DFT results

| Crystal | System | Theory | Remark | Result |
|---|---|---|---|---|
| underdense amorphous InGaZnO4 of density 5.24 g/cm³ | In atom (neighbours O at 2.04, 2.11, 2.16 and 2.51 Å; nearest metal Zn at 3.05 Å; 1.94 Å from the defect) with the most spin in its sphere at an O vacancy holding one H (charge 0; as H on metal; the missing O was bonded to 2 In and 1 Zn; nearest metals In at 1.8 Å, In at 1.9 Å, Zn at 2.2 Å, Zn at 2.5 Å and In at 3.5 Å) | LAK on r2SCAN geometries | a learned potential made the glass; this form is never the stable one in HSE06 | s-orbital spin population in the atom's PAW sphere 0.090 electrons; p contribution to the atom's net spin in its projector augmented-wave (PAW) sphere 0.070 electrons; on-site d spin population (PAW sphere) 0.008 electrons |
| amorphous Ga-Zn oxide (Ga:Zn = 5:1) | H atom (neighbours Ga at 1.66 Å (which has 3 O), Ga at 1.78 Å (4 O); nearest O at 2.56 and 2.57 Å) at an O vacancy holding one H (charge 0; as H on metal; the missing O was bonded to 3 Ga; nearest metals Ga at 1.7 Å, Ga at 1.8 Å, Ga at 2.4 Å, Ga at 3.4 Å and Ga at 3.7 Å) | HSE06 on r2SCAN geometries | a learned potential made the glass; this form is never the stable one in HSE06 | s-orbital spin population in the atom's PAW sphere 0.001 electrons |